Calculated properties

Compound	Symmetry	Functional	V/N [A^3/atom]
ordered OsSn0.5Si1.5	C2221	DFT (r2SCAN)	16